Within r²SCAN with HSE06 band edges, the point defect $\mathrm{V_{Ba}}$ in orthorhombic Ba$_4$AgAuO$_6$ (space group Cmcm) (lattice site 8e (0.35, 0, 0), growth environment where the defect forms most readily) (remark: further charges may be stable) is found to have a defect formation energy E^f for a mid-gap Fermi level of 0.95 eV.